Formula & Symmetry & Method & Remark & Highest phonon wavenumber at q = 0 (without LO–TO splitting) [cm⁻¹] \\
\hline
triclinic HgTeCl & P-1 & rVV10 & without LO-TO splitting & 199 \\